DFT results

DFT-PBE run on tetragonal ordered Hf₀.₅Zr₀.₅O₂ [P4̄m2], -2% axial strain in the [100] direction finished: energy relative to the unstrained cell = 3.083 meV/atom, uniaxial stress, positive in tension = -4.322 GPa
PW91 run on orthorhombic GaAl₂Sb₂As [Imm2], +1.5% (001) biaxial strain finished: energy relative to the unstrained cell = 3.228 meV/atom, mean in-plane stress, positive in tension = 1.212 GPa
SevenNet-l3i5 (machine-learned potential) run on orthorhombic FeCoNi₂B₂ [Fmm2], +2.25% [100]/[010] shear strain finished: energy relative to the unstrained cell = 1.357 meV/atom, shear stress = 2.202 GPa
PET-MAD-S 1.6 (machine-learned potential) run on triclinic CuHfF₆ [P1̄], +4.5% [100]/[010] shear strain (remark: doubtful) finished: energy relative to the unstrained cell = 2.196 meV/atom, shear stress = 1.170 GPa